amorphous SiO2 with 4.1 OH per nm², trichloro(propyl)silane adsorbed, 1.45 nm² cell by HSE06-D3(BJ)//r2SCAN+rVV10 (remark: not checked against measurements; one patch of a glass that a learned potential made; the slab has a lower form) -> molecular adsorption energy (negative if bound) -0.99 eV